tetragonal ordered ZrSi0.5Ge0.5O4 in I-4m2, no. 119 | DFT-LDA | volume 11.1 Å3/atom
YAgPb2S4 in P2/m | DFT (PBEsol) | volume 23.0 Å3/atom